Simulation summary

| compound | space group | theory | calculated band gap [eV] |
|---|---|---|---|
| LaAu2ZnAl | I-4m2 | hybrid DFT (HSE06) | 0.0 |